Simulation summary

Formula	Case	Functional	Remark	Result
gaseous Ti(CH3C(O)O)I3	-	ωB97X-D3(BJ)	-	electric dipole moment 3.86 D
gaseous SiH(CH3)(OCH3)2	-	ωB97X-D3(BJ)	-	electric dipole moment 0.99 D
gaseous MoOCl2I2	-	ωB97X-D3(BJ)	-	electric dipole moment 0.30 D
gaseous Ni(C11H25NPS)2 (C11H25NPS has SMILES CC(C)N=P([S-])(C(C)(C)C)C(C)(C)C)	derived from the crystal (space group P21/c, 4 formula units per primitive cell)	rev-vdW-DF2	-	electric dipole moment 2.06 D; ⟨Ni–S⟩ 2.378 angstrom; ⟨Ni–N⟩ 1.925 angstrom
gaseous Ir(CH3S)(CO)2	-	ωB97X-D3(BJ)	-	electric dipole moment 2.62 D
gaseous RuH(SH)(CO)4	-	ωB97X-D3(BJ)	-	electric dipole moment 2.88 D
gaseous Sc(N(CH3)2)2(CH3O)	-	ωB97X-D3(BJ)	-	electric dipole moment 0.24 D
gaseous Sc(GeH2Cl)Cl2	-	ωB97X-D3(BJ)	-	electric dipole moment 2.52 D
gaseous RuH(cyclo[NSiH2NHSiH2])(acac)2(CO)	acac: acetylacetonate	ωB97X-D3(BJ)	a species has a lower, rearranged form	electric dipole moment 0.56 D
gaseous Si(CH3)2(N(CH3)2)(OH)	-	ωB97X-D3(BJ)	-	electric dipole moment 1.50 D
gaseous Al(CH3O)2(CH3)	-	ωB97X-D3(BJ)	-	electric dipole moment 1.18 D
gaseous La(C13H28N3)3 (C13H28N3 has SMILES CC(C)N=C([N-]C(C)C)N(C(C)C)C(C)C)	from the crystal structure (P21/c, Z = 4, primitive cell), Ce-analogue packing assumed (hypothetical)	rev-vdW-DF2	-	electric dipole moment 0.72 D; ⟨La–N⟩ 2.528 angstrom